DFT results

1. Cs2CuAs in Cmcm, gap: HSE06, wavelength: 589, thickness: 500: r2SCAN with independent particles and HSE06's gap, at long wavelengths zero-frequency IPA refractive index n(0) 2.53, static birefringence Δn (IPA) 0.291
2. Li3CoNi3Al7 in R3m: r2SCAN atomic volume 12.2 A^3/atom
3. ZnWO2Cl4 in I-4m2: optB86b-vdW theoretical smallest direct gap 0.53 eV
4. Ca4Ga3Al3O12Te in P-43n: a learned potential, harmonic, on a structure that the potential relaxed and DFT didn't minimum optical mode frequency at Γ from a machine-learning force field (MLFF, imaginary modes negative) 40 cm⁻¹, highest Γ-point phonon frequency without LO-TO splitting (machine-learning potential) 905 cm⁻¹, phonon ω_min over cell-doubling q (ML potential, < 0 if imaginary) 24 cm⁻¹, wavenumber of the largest imaginary mode from a machine-learned force field (written as negative, 0 if absent) 0 cm⁻¹, highest phonon frequency from a machine-learned interatomic potential 905 cm⁻¹, average vibrational frequency calculated with a machine-learned force field 385 cm⁻¹
5. CsAu3S2 in P-3m1: HSE06 theoretical energy gap 2.86 eV
6. HgCl·H2O in C2: r2SCAN electronic part of the relative permittivity at the r²SCAN level 3.52
7. 2H-molybdenum ditelluride: vdW-DF-cx volumetric mass density 7.88 g cm⁻³, signed distance to the hull of all other phases (positive above) -87 meV/atom [lab value: density 7.7 g/cm³]
8. CaCu in Cmcm: PBEsol lowest principal resistivity ρ_min at 300 K (phonon scattering only) 5.72 uOhm cm, resistivity anisotropy ρ_max/ρ_min 2.40, phonon-limited electrical resistivity at 77 K from the Ziman formula 1.57 uOhm cm, phonon-limited temperature coefficient of resistivity α (300 K) 0.35 % per K, Drude relaxation time at 300 K 23.3 fs, plasma frequency (PBEsol) 4.88 eV
9. TiAl4C4 in I4/m: r2SCAN total magnetic moment per atom 0.00 μB per atom
10. CuBSeS in I2_12_12_1, temperature: 300, bands: hse06, carriers: holes, doping: 19: strained cells' levels (r2SCAN, without spin-orbit coupling) valence-band deformation potential 1.3 eV
11. 1T-Ta2CS2 in P-3m1: r2SCAN+D3 atomic volume 15.9 A^3/atom
12. silver metavanadate in R-3: r2SCAN volumetric mass density 5.79 g cm⁻³, cohesive energy 5.04 eV per atom [lab value: AgVO3 (orthorhombic): density 5200 kg/m³]
13. NiCr2S4 in C2/m: r2SCAN+rVV10 (remark: the magnetic order is undecided) largest atomic magnetic moment 2.60 μ_B, volume magnetization μ0M 0.00 T, energy by which FM order is favored over the best competing order -80 meV per magnetic atom [lab value: ordered moment 2 μB (monoclinic, for Cr, neutron diffraction)]
14. TlInSn2S4 in C2/m: r2SCAN+rVV10 (remark: without LO-TO splitting) highest phonon wavenumber at q = 0 (without LO–TO splitting) 286 cm⁻¹
15. Ga3B5P6O24(PO4)2 in P-4: r2SCAN theoretical smallest direct gap 5.56 eV
16. NaIn4Pb3 in P-6m2: PBEsol logarithmic average phonon frequency ω_log 5.0 meV, London magnetic penetration depth of the defect-free crystal 46 nm, superconducting coherence length in the clean limit 97 nm, superconducting gap variation over the Fermi surface 19 %, electron–phonon coupling constant times mean square phonon energy 53 meV²
17. Fe2CuGe in P4/mmm: r2SCAN volumetric mass density 8.35 g cm⁻³, signed distance to the hull of all other phases (positive above) 62 meV/atom, cohesive energy 4.26 eV per atom, electronic density of states at the Fermi level N(EF) 0.52 per eV per atom
18. beta-tetraphosphorus pentasulfide: r2SCAN heat of formation -0.18 eV per atom [lab value: P4S5 (P21): formation enthalpy -72.8 kcal/mol (298 K)]
19. cesium dititanate in C2/m: HSE06 total magnetic moment per atom 0.00 μB per atom
20. Sr3GeSe3S in R3m: HSE06 theoretical energy gap 1.68 eV
21. CaYPd4Au2 in I4/mmm: PBEsol volumetric mass density 11.49 g cm⁻³, electronic density of states at the Fermi level N(EF) 0.18 per eV per atom
22. Li2MgCl4 in Pc: PBEsol volumetric mass density 1.80 g cm⁻³
23. DyPt2Ga2 in P4/nmm: r2SCAN heat of formation -1.05 eV per atom
24. AcNi4Ge in P-6m2: r2SCAN atomic volume 15.4 A^3/atom